DFT-PBEsol run on cubic Laves phase ScAl2, Mg_Sc, 1 out of 8 finished: substitution energy E_sub = 1.35 eV
AM05 run on K2NaAlF6 (Fm-3m, cubic), Ag_Na, 1 out of 4 (remark: doubtful: it includes the strain energy of another functional's geometry) finished: substitution energy E_sub = 4.23 eV
DFT-PBEsol run on TiZrCN (P4mm), B substituting for C (next to 5 Ti and 1 Zr), 1 in 8 finished: substitution energy E_sub = 0.78 eV
DFT (r2SCAN) run on Hf4CN2 (I-4m2, tetragonal), Sn_Hf (4-fold site), 1 out of 20 finished: substitution energy E_sub = 3.88 eV
DFT-PBEsol run on PbFCl-type ZrOS, Lu_Zr, 1 out of 8 finished: substitution energy E_sub = 0.64 eV
DFT-PBE run on ZnCr2S4 (I41/amd, tetragonal), Mg_Zn, 1 out of 4 finished: substitution energy E_sub = -1.11 eV
PET-OMat-S (machine-learned potential) run on ordered CdSe0.75Te0.25 (P3m1, trigonal), I_Se (site 1 of 3), +2.4% biaxial strain in the (0001) plane, 1/12 doping finished: substitution energy E_sub = 0.34 eV
DFT-PBEsol run on Y2CoAgSb2 (R3m, rhombohedral), Mg_Ag, 1 out of 4 finished: substitution energy E_sub = 1.55 eV
PET-OMat-S+D3(BJ) (machine-learned potential) run on ordered MoS1.5Se0.5 (P3m1, trigonal), As_S (site 3 of 3), 1 out of 12 finished: substitution energy E_sub = 1.59 eV
DFT-PBEsol run on tausonite (SrTiO3), Ta_Ti, 1 out of 8 (remark: doubtful) finished: substitution energy E_sub = 0.59 eV
DFT-PBEsol run on HfCoNiSi2 (I-4m2, tetragonal), As_Si, 1 out of 10 finished: substitution energy E_sub = 0.68 eV
DFT-PBEsol run on In3AlGa2P3As3 (Cm), Pb substituting for Ga, 1 in 8 (remark: doubtful) finished: substitution energy E_sub = 1.24 eV
DFT-PBEsol run on In2Ga2AlAs5 (Cm, monoclinic), Sn_In (site 1 of 2), 1 out of 6 finished: substitution energy E_sub = 0.65 eV
DFT-PBE run on 6R-CaSi2 (R-3m, rhombohedral), Sr_Ca, 1 out of 8 finished: substitution energy E_sub = 0.15 eV
DFT-PBE run on GaAlNP (R3m, rhombohedral), Zn_Al, 1 out of 7 finished: substitution energy E_sub = 1.55 eV
DFT-PBE run on GaP (P3m1, trigonal), Te_P, 1 out of 18 (remark: doubtful) finished: substitution energy E_sub = 1.34 eV
PET-MAD-S 1.6 (machine-learned potential) run on ordered Ga0.5Al0.5As (P1, triclinic), S_As (site 4 of 4), 1 out of 16 finished: substitution energy E_sub = -0.45 eV
DFT-PBEsol run on SrAlSnH (P3m1, trigonal), P_Sn, 1 out of 9 (remark: doubtful) finished: substitution energy E_sub = -0.37 eV
PET-OMat-S (machine-learned potential) run on Nb2CAl (R-3m, rhombohedral), B_C, 1 out of 7 finished: substitution energy E_sub = 0.29 eV
DFT (r2SCAN) run on ReMoO6 (P4mm), Nb substituting for Mo, 1 in 4 finished: substitution energy E_sub = -2.14 eV
DFT (LDA) run on G-phase Ta6Ni16Si7, Bi_Si (site 1 of 2), 1 out of 7 (remark: doubtful: it includes the strain energy of another functional's geometry) finished: substitution energy E_sub = 4.92 eV
DFT (r2SCAN) run on In2GaSb3 (P3m1), Hf substituting for In (site 2 of 2), 1 in 8 finished: substitution energy E_sub = 1.19 eV
DFT-PBEsol run on NbMo2CrN4 (P-6m2, hexagonal), In_Cr, 1 out of 4 finished: substitution energy E_sub = 3.57 eV
PET-OMAD-S (machine-learned potential) run on ordered Ge1.5Si1.5N4 (R-3m, rhombohedral), Sb_Si, 1 out of 6 finished: substitution energy E_sub = 5.25 eV
SevenNet-0 (machine-learned potential) run on SnSi3 (P3m1), Bi substituting for Sn, 1 in 9 finished: substitution energy E_sub = 0.74 eV
DFT (r2SCAN) run on ordered Hf0.5Ti0.5B2 (P6/mmm, hexagonal), Nb_Ti, 1 out of 4 finished: substitution energy E_sub = 0.85 eV
DFT-PBE run on CaAl2Ge2 (P-3m1), Ga substituting for Al, 1 in 12 finished: substitution energy E_sub = 0.20 eV
DFT (LDA) run on AlCu (R-3m, rhombohedral), Ag_Cu, 1 out of 16 finished: substitution energy E_sub = 0.21 eV
DFT (r2SCAN) run on Ga2AlPAs2 (P3m1, trigonal), Se_As (next to 4 Ga), 1 out of 8 (remark: doubtful) finished: substitution energy E_sub = 0.63 eV
DFT (r2SCAN) run on ilmenite-type MgGeO3, Ga_Mg, 1 out of 8 finished: substitution energy E_sub = 4.94 eV
DFT (LDA) run on ordered W0.5Mo0.5Te2 (P-6m2, hexagonal), I_Te (next to 3 Mo), 1 out of 16 (remark: doubtful: it includes the strain energy of another functional's geometry) finished: substitution energy E_sub = 0.42 eV
DFT-PBEsol run on TaNbCN (P3m1), P substituting for C, 1 in 9 finished: substitution energy E_sub = 2.18 eV